Simulation summary

1. β-Si3N4, Pd(Si), charge +1, spin 1/2, about Cs symmetry, nucleus: N with 2 Si at 1.75 Å and 1 Pd at 1.83 Å, 1.83 Å from the atom with the most spin: hybrid DFT (HSE06) p contribution to the site's PAW-sphere spin magnetisation 0.017 electrons
2. loss of one H atom from adsorbed CH2 to the surface, forming CH* and H*, on Al-terminated Ni2Al3(10-11): r²SCAN+rVV10//rev-vdW-DF2 (remark: the same calculation in rev-vdW-DF2 missed its lab check) energy barrier for the surface reaction from the adsorbed initial state 1.17 eV
3. gaseous La(allyl)3, name: tris(allyl)lanthanum: ωB97M-V//ωB97X-D3(BJ) La 5d contribution to the orbital occupied by the extra electron at the optimized anion geometry 57 %, C 2p contribution to the orbital occupied by the extra electron at the optimized anion geometry 22 %, La 6s contribution to the orbital occupied by the extra electron at the optimized anion geometry 14 %, added-electron orbital character not attributable to occupied free-atom shells (geometry-optimized anion) 4 %, RMS orbital radius of the additional electron in the relaxed negative ion 2.6 angstrom
4. H_i near the o-Hf0.5Zr0.5O2(100)/a-Al2O3 interface, d = 5.4 Å from interface 2 into a-Al2O3, bonding: 1 O (q = +1), 2 Al (q = -1): DFT (r2SCAN) (remark: one site in one model; a metastable level in HSE06; its depth differs with its charge; the same calculation in HSE06 missed its lab check) E(0/-1) − E_v, orthorhombic Hf0.5Zr0.5O2 1.61 eV